- In2SiS3 [P-1], sheet, 2 layers: HSE06 theoretical smallest valence-to-conduction band gap at the same k-point 2.583 eV, directional harmonic mean hole mass ⟨1/mh*⟩⁻¹ 1.035 m_e